{"formula": "BGaNP", "sg": "P-6m2", "case": "under biaxial strain of +0.5% in the (0001) plane", "xc": "PBE+D3(BJ)", "lattice constant a [Å]": 3.217, "lattice constant c [Å]": 6.947, "density [g/cm³]": 3.348, "mean distance to the nearest neighbour [Å]": 1.857, "shortest distance from B to its first shell of neighbours [Å]": 1.857, "longest distance from B to its first shell of neighbours [Å]": 1.857}
{"formula": "Ag3Cu3Sn2", "sg": "Pm", "xc": "DFT (LDA)", "lattice constant a [Å]": 4.936, "lattice constant b [Å]": 4.467, "lattice constant c [Å]": 5.644, "density [g/cm³]": 10.03, "mean distance to the nearest neighbour [Å]": 2.707, "β of the conventional cell [°]": 91.14}